| compound | symmetry | method | result |
|---|---|---|---|
| zircon-type VScO4 | I41/amd, tetragonal | r2SCAN meta-GGA | second-order elastic constant C11 275 GPa; second-order elastic constant C12 88.2 GPa; second-order elastic constant C13 112 GPa; second-order elastic constant C33 316 GPa; second-order elastic constant C44 26.3 GPa; second-order elastic constant C66 35.7 GPa |
| monoclinic SnIn3Sr2 | Cm, monoclinic | r2SCAN meta-GGA | ρ × λ (worst axis) 40.5 ×10⁻¹⁶ Ω m² |
| rhombohedral Ba6H8S | R-3, rhombohedral | r2SCAN meta-GGA | number of electrons in occupied 5p states per Ba atom 6.0; occupied Ba 5p band center relative to the Fermi level -14.21 eV; number of electrons in occupied 1s states per H atom 1.6; occupied H 1s band center relative to the Fermi level -3.60 eV; number of electrons in occupied 3p states per S atom 5.5; occupied S 3p band center relative to the Fermi level -3.36 eV |
| Ba3InAlSi2 | Imm2 | r2SCAN meta-GGA | ε_2 at 0.5 eV excluding the intraband (Drude) term 7.6; ε_2 at 0.75 eV excluding the intraband (Drude) term 7.0; ε_2 at 1 eV excluding the intraband (Drude) term 11; ε_2 at 1.25 eV excluding the intraband (Drude) term 11; ε_2 at 1.5 eV excluding the intraband (Drude) term 11; ε_2 at 2 eV excluding the intraband (Drude) term 12 |